Calculated properties

Formula	System	Method	Remark	Result
a 5-layer stack of BN in Ab Ca Bc Ca Ac stacking	sites lettered from the bottom, anions in capitals	r²SCAN+rVV10	-	lattice parameter fixed to that of the isolated monolayer 2.498 Å
a parallel bilayer of WSe2 sliding from AbA BcB to AbA CaC stacking	under a vertical pressure of 1 GPa, sites lettered from the bottom, anions in capitals	optB86b-vdW	not checked against measurements	lattice parameter fixed to that of the isolated monolayer 3.297 Å; electrostatic potential step change (top − bottom, in vacuum) 129.2 mV; magnitude of ΔP_2D/2 on switching (out-of-plane dipole per unit area) 0.572 pC/m; single-layer 2D elastic constant C11 125.7 N/m; single-layer 2D elastic constant C12 22.8 N/m
5-layer stack of MoS2 in AbA CaC BcB CbC BcB stacking	stacking notation starts at the bottom, capitals mark anions	optB86b-vdW	not checked against measurements	lattice parameter fixed to that of the isolated monolayer 3.161 Å; interlayer binding energy E_b per interface 25.28 meV Å⁻²; potential step (top vacuum minus bottom vacuum) 118.6 mV; OOP 2D polarization (positive when pointing up) 1.050 pC/m